Computed values

compound & space group & functional & result & measured \\
\hline
monoclinic Al1 C2 O3 & C2/m & HSE & theoretical band gap 3.84 eV & - \\
monoclinic Ba1 H3 Ra1 & P2$_{1}$/m & r²SCAN & magnetic moment per atom 0.18 μ_B/atom & - \\
orthorhombic Mg1 Ni1 Pb1 & Pnma & r²SCAN & E$_{form}$ -0.09 eV per atom & - \\
matteuccite (NaHSO$_{4}$·H$_{2}$O) & - & r²SCAN & d$_{h}$ 6.3 pC/N; largest shear piezoelectric strain constant 14.8 pC/N; largest squared coupling factor of the thickness-shear mode 2.3 % & - \\
SnI2 & C2/m & r2SCAN+rVV10 & E$_{form}$ -0.52 eV per atom & formation enthalpy -143.5 kJ/mol (298 K) \\
hexagonal F3 La1 & P6$_{3}$/mmc & r2SCAN, of the electrons alone, at long wavelengths & index of refraction 1.662; refractive index anisotropy (Δn) 0.009 & F3 La1 (P-3c1): refractive index 1.6 (approximate) \\
cubic Al1 Au1 Mg1 & F$\bar{4}$3m & r²SCAN & magnetic moment per atom 0.00 μ_B/atom & - \\
rhombohedral H3 Sc1 Zr1 & R$\bar{3}$m & r²SCAN & E$_{form}$ -0.60 eV per atom & - \\
Y2O2IBr & P4mm & HSE & theoretical band gap 4.54 eV & - \\
orthorhombic As2 S1 Sc3 & Immm & r²SCAN & mass per unit volume 4.47 g/cm3; energy above the convex hull of competing phases -5 meV per atom; DOS at E$_{F}$ 0.29 per eV per atom & - \\
trigonal Bi1 Cd1 H1 Sr1 & P$\bar{3}$m1 & PBEsol, at 300 K with vibrations & V(300 K) from PBEsol including phonons 25.05 Å³/atom & - \\
trigonal Li2 P2 Th1 & P$\bar{3}$m1 & HSE06+D3 & magnetic moment per atom 0.00 μ_B/atom & - \\
hexagonal La1 Mg1 Pt1 & P$\bar{6}$2m & r2SCAN, from the Fermi surface & ⟨ħω_p⟩ 3.21 eV & - \\
HoAg2Al & Fm-3m & r²SCAN & E$_{form}$ -0.35 eV per atom & - \\
ScRhSi & Pnma & r2SCAN+rVV10, for the best-conducting or the mean polarisation & energy of the first plasmon for the polarisation of highest conductivity or averaged over polarisations 18.30 eV & - \\
monoclinic I2 Nb1 Se2 & C2/m & r2SCAN+rVV10 & mass per unit volume 5.53 g/cm3; atomization energy per atom 3.69 eV per atom & - \\